Computed values

Within r2SCAN+rVV10, K3SbSe3 in P213 is found to have a density of 3.45 g/cm³, an energy above competing phases of -93 meV/atom and a cohesive energy of 3.08 eV/atom.